First-principles data

At the r2SCAN level, a neutral Zn vacancy in Mg2ZnO3 in Ama2 (24-atom cell) shows a mean radial displacement of the defect's first coordination shell (positive outward) of 0.232 Å and a displacement d_max of the most displaced host atom of 0.269 Å.

According to MS-B86bl, Mg4In3Ga2(110) in C2/m (8.0 Å thick film) (remark: doubtful: it includes the strain energy of another functional's geometry) has a surface formation energy of 0.61 J m-2.

At the LDA level, Y substituting for La (YLa) (site 3 of 5) in La12In3Al in P4/mmm (site fraction 1/24) shows a density of states N(E) averaged over approximately EF ± 0.4 eV of 1.176 states/eV per atom.

According to HISS, Hg2SnSiAs4(100) in I-4 (12.0 Å thick film) (remark: doubtful: it includes the strain energy of another functional's geometry) has a surface formation energy of 0.65 J m-2.

According to PBEsol+DMFT, SrPdGa2(11-20) in R-3m (4.3 Å thick film) has a theoretical energy band gap of 0.00 eV.

At the PBEsol level, the (110) surface of NbMnFeAl in F-43m (10.4 Å film) shows a workfunction of 4.62 eV.

According to PBEsol, Nb3Ga2C in P4132 (remark: without LO-TO splitting) has a maximum zone-center phonon frequency (no LO-TO splitting) of 707 cm-1.

According to rev-vdW-DF2, Sn substituting for As (SnAs) in In4P3As in Pmm2 (site fraction 1/4) (remark: doubtful: it includes the strain energy of another functional's geometry) has a substitutional energy of 1.43 eV.

At the PBEsol level, Ti5Te4 in I4/m shows a cell length a of 10.08 Å, a c lattice constant of 3.658 Å, a crystallographic density Dx of 6.694 g/cc, an average nearest-neighbor distance of 2.767 Å and an average distance from Ti to its 7 nearest neighbors of 2.820 Å. In the lab, it shows a = 10.164, c = 3.772 Å (tetragonal).

At the LDA level, Zn substituting for N (ZnN) in copper(I) tetracyanoborate in P-43m (site fraction 1/16) (remark: doubtful: it includes the strain energy of another functional's geometry) shows a substitutional energy of 5.99 eV.

At the r2SCAN+D3(BJ)-ATM level, the (11-20) surface of SrMg5P4 in P-3m1 (8.4 Å film) shows a surface formation energy of 1.06 J m-2.

According to GLLB-SC, YGaSe2 in R-3m has a theoretical energy band gap of 1.44 eV.

According to HSE06, Ta3Mo5(100) in I4/mmm (11.2 Å thick film) has a theoretical energy band gap of 0.00 eV.

According to r2SCAN+rVV10, a neutral Mn self-interstitial (Mn_i) in FrMnBr3 in P63/mmc (30-atom supercell) (remark: not the ground state) has a theoretical max. energy gap near EF of 1.452 eV and a theoretical energy of the lowest unoccupied state relative to the highest occupied state of 0.000 eV.

At the HSE06 level, Sb substituting for Se (SbSe) (next to 3 Mg and 3 Pb) in MgPb3Se2Te2 in R3m (site fraction 1/8) (remark: doubtful) shows a total spin magnetic moment of the cell of 0.250 μ_B and a maximum site-projected spin moment of 0.076 μ_B.

At the vdW-DF2 level, a neutral Te vacancy (VTe) in NaInSeTe in Cc (pure-element reservoirs, 32-atom supercell) (remark: doubtful: it includes the strain energy of another functional's geometry) shows a defect formation enthalpy ΔHf of 0.81 eV.

According to r2SCAN, Sc4Al3N7 in Cm has a theoretical max. energy gap near EF of 0.966 eV and a theoretical energy of the lowest unoccupied state relative to the highest occupied state of 0.966 eV.

According to CAM-B3LYP, Bi substituting for Te (next to 4 Y) in SrY2Te4 in Cmcm (1 in 16) (remark: doubtful: a hybrid seldom loses a moment, so this one has probably kept a false state from its start) has a theoretical max. energy gap near EF of 1.270 eV, a theoretical energy of the lowest unoccupied state relative to the highest occupied state of 0.000 eV, a total spin magnetic moment of the cell of 0.000 μ_B and a maximum site-projected spin moment of 0.000 μ_B.

According to r2SCAN+SOC, Ba4SnP(101) in P4/mmm (9.1 Å thick film) has a density of states N(E) averaged over approximately EF ± 0.2 eV of 0.491 states/eV per atom.

At the r2SCAN level, Sn substituting for Si in monoclinic Cu2SiS3 in Cc (1 in 6) shows a cell length a of 6.369 Å, a b lattice parameter of 11.15 Å, a c lattice constant of 6.359 Å, a mean distance between the dopant and its 4 nearest neighbours of 2.430 Å and a change in average atomic volume of 2.371 %.

At the PBEsol+D3(BJ) level, SrLaAgSe3(100) in P21/m (15.3 Å thick film) (remark: doubtful: it includes the strain energy of another functional's geometry) shows a surface formation energy of 1.15 J m-2.

At the PBEsol+DMFT level, CoRuPt2Ni3 in Imm2 shows a max. long-lived d moment (PM state) of 1.276 μ_B, a largest equal-time local magnetic moment of any d shell of 1.774 μ_B and a quasiparticle mass renormalisation of 2.361.

At the N12 level, Li substituting for Zn (LiZn) in Sc2Rh4ZnSn in R-3m (site fraction 1/4) (remark: doubtful: it includes the strain energy of another functional's geometry) shows a substitutional energy of 0.90 eV.

At the AM05 level, ZrCo2Ni4(101) in I4/mmm (11.0 Å thick film) (remark: doubtful: it includes the strain energy of another functional's geometry) shows a surface formation energy of 2.93 J m-2.

At the HISS level, AcBr2I(010) in Cmcm (12.2 Å thick film) shows a theoretical energy band gap of 4.36 eV.

At the WC level, Ta8Ag(110) in I4/mmm (13.6 Å thick film) shows a workfunction of 4.43 eV.

According to HSE06, Ba2MoWO6 in Fm-3m (remark: doubtful: it includes the strain energy of another functional's geometry) has a mixing energy relative to BaMoO3 and BaWO3 in the Pm-3m structure of -116.0 meV per atom.

According to r2SCAN+D3(BJ), the (100) surface of ScPd7As2 in I4/mmm (4.0 Å film) has a workfunction of 4.44 eV.

At the HSE06 level, Cd2Zn3S4Se(100) in I-4m2 (7.9 Å thick film) shows an ionization potential (IP) of 6.48 eV.

According to HSE06, the (100) surface of Ag2GeSTe2 in Cmc21 (6.5 Å film) has a theoretical minimum direct band gap of 1.805 eV.

At the HSE06 level, O substituting for N (site 2 of 2) in MgCN2 in Pnma (1 in 16) shows a cell length a of 10.80 Å, a b lattice parameter of 3.264 Å, a c lattice constant of 4.817 Å, an average nearest-neighbor distance at the doped site of 1.301 Å and a change in average atomic volume of -0.016 %.

According to r2SCAN, Rb2NiH4(100) in I4/mmm (11.7 Å thick film) has a surface formation energy of 0.25 J m-2.